Simulation summary

ordered Ge0.25Si0.75(11-20) surface (P3m1, #156), film thickness: 7.8 Å, termination: H by PBE => surface energy relative to the bulk and H2 molecules 0.178 J/m²
HfTi3 (Pmmm), (110) surface, 7.3 Å film by PBE => mean distance to the nearest neighbour 2.822 Å, distance between the film's outermost nuclei 4.783 Å, shortest distance between two atoms 2.788 Å
Ni3Sn(100) surface (Pmmn, #59), thickness t = 8.4 Å by LDA => work function 5.0 eV
hcp cadmium(0001) surface, thickness t = 10.6 Å by SCAN (remark: doubtful: it includes the strain energy of another functional's geometry) => surface energy 0.3 J/m2 [experiment: Cd (phase not stated): mean surface energy = 0.675 J/m² (563 to 573 K)]
δ-WN (P-6m2), (11-20) surface, 4.3 Å film by rev-vdW-DF2 (remark: doubtful: it includes the strain energy of another functional's geometry) => surface energy 2.3 J/m2
NbO4Ti(010) surface (Cmmm, #65), thickness t = 3.4 Å by r2SCAN => surface energy 1.1 J/m2
cubic boron antimonide by PBE => volume 18 Å³/atom
AgSn2 (Fm-3m), In substituting for Sn, 1 in 16 by MACE-MPA-0 (machine-learned potential) => substitution energy -0.1 eV